Calculated properties

We ran optB88-vdW//rev-vdW-DF2 on the reaction MoO(acac)2(OH)* → MoO(acac)2* + OH* on Mo(110) (acac: acetylacetonate) (remark: the same calculation in rev-vdW-DF2 missed its lab check) and found that its forward barrier E$_{a}$,fwd, referenced to the adsorbed reactant is 0.62 eV.